DFT results

orthorhombic SrCaMgPBi in Cmc2₁, No. 36 by DFT-PBEsol -> transverse wave speed cT in a polycrystalline solid 2.287 km/s, Debye temperature from elastic constants 247.4 K
cubic HfTa₃C₄ in Pm3̄m, No. 221 by DFT (r2SCAN) -> formation enthalpy -0.9 eV per atom
monoclinic RuMnTe₄ in P2/m, No. 10 by vdW-DF-cx (remark: doubtful: it includes the strain energy of another functional's geometry) -> formation enthalpy -0.1 eV per atom
tetragonal NiAg₈ in I4/mmm, No. 139 by EAM (force field) (remark: without LO-TO splitting) -> highest Γ-point phonon frequency 165 1/cm
cubic PdGa₂F₆ in Fm3̄m, No. 225 by DFT (LDA) -> direction-averaged hole mass mh (harmonic mean) 1.706 mₑ, Voigt–Reuss–Hill shear modulus 7.00 GPa, isotropic Young's modulus in the Voigt–Reuss–Hill (VRH) scheme 19.79 GPa, second-order elastic constant C11 51.01 GPa, second-order elastic constant C12 31.58 GPa
tetragonal Pd₃Au in I4/mmm, No. 139, at 2 GPa by SevenNet-0 (machine-learned potential) -> lowest zone-center optical phonon frequency (negative if imaginary) 91.93 1/cm
tetragonal CsMg₄Sb₃ in P4/mmm, No. 123 by rSCAN -> me* 0.35 mₑ
rhombohedral CdCrF₆ in R3̄, No. 148, constrained to the ZnCrF₆ lattice by PET-OMat-S (machine-learned potential) -> lowest zone-center optical phonon frequency (negative if imaginary) 121.3 1/cm